{"compound": "Ti2N2BrF", "space_group": "P4/nmm", "method": "r2SCAN+rVV10", "enthalpy of formation [eV atom⁻¹]": -2.06}
{"compound": "Y₂Pd₂O₇", "space_group": "Fd-3m, no. 227", "method": "r2SCAN", "enthalpy of formation [eV atom⁻¹]": -2.15}